amorphous InGaZnO4 with a low mass density of 5.53 g cm⁻³, Ga atom (bonded to 4 O at 1.82 to 1.86 Å), defect-free, quenched sample 3 | r2SCAN (remark: such values missed their lab check; a learned potential made the glass) | quadrupole coupling C_Q of ⁷¹Ga: 22.1 MHz | field-gradient asymmetry η: 0.36